DFT results

Within DD-PBE0 on HSE06 geometries, Y replacing Al in wurtzite AlN [P6₃mc] (charge +1, spin 1/2, about Cs symmetry, nucleus: Al with 4 N at 1.87 to 1.90 Å, 4.53 Å from the atom with the most spin, mean of 2 alike) (remark: the isotropic part lacks core polarization) is found to have a ²⁷Al isotropic hyperfine coupling constant of 1.10 MHz and a ²⁷Al dipolar hyperfine coupling b (A_∥ = a_iso + 2b) of 1.84 MHz.